Simulation summary

orthorhombic FeMnF₄ in Cmmm, orthorhombic was studied in DFT (PBEsol), where its highest spin magnetic moment among all atomic sites equals 4.499 μB.

Within rev-vdW-DF2, monoclinic ordered GeS₀.₂₅Se₀.₇₅ in Pm, monoclinic (under biaxial strain of -3% in the (001) plane) is found to have a unit cell dimension a of 4.240 Å, a lattice constant b of 3.724 Å, a c-axis lattice parameter of 10.97 Å, a D_calc of 5.361 g/cm3, an average nearest-neighbor distance ⟨d_NN⟩ of 2.526 Å and a minimum first-shell distance around Ge of 2.446 Å.

Within DFT (PBE), cubic TlTi₃N in Pm3̄m, cubic is found to have an aggregate compressional wave velocity V_P of 5.004 km/s, an isotropic aggregate V_S of 2.141 km/s and an elastic-constant Debye temperature T_D of 292.4 K.

tetragonal Ga₂Zn in P4/mmm, tetragonal was studied in DFT (PBE), where its mean atomic volume equals 18.3 A^3/atom.